When CsUO3Br [P21/m] is calculated with PBEsol, the θD from the mean sound velocity is 176.8 K.
When Pt5In2 [Cccm, #66] is calculated with PBEsol, the θD from the mean sound velocity is 239.3 K.
When Sr6Si2SO [C2/m, #12] is calculated with MACE-MPA-0 (machine-learned potential), the θD from the mean sound velocity is 226.1 K.
When HfPdAu2 [Pmmn] is calculated with PBEsol, the θD from the mean sound velocity is 236.7 K.
We ran HSE06 on Ba3Be3AsP2H3 [R3, #146] and found that its θD from the mean sound velocity is 401.0 K.
We ran PBEsol on NbPtCu [P-6m2] and found that its θD from the mean sound velocity is 346.1 K.
We ran PET-MAD-S 1.6 (machine-learned potential) on Mo3PtSeS3Te4 [R3m, #160] and found that its θD from the mean sound velocity is 245.7 K.
When Ca3YZr2N6 [C2/m, #12] is calculated with PBEsol, the θD from the mean sound velocity is 628.5 K.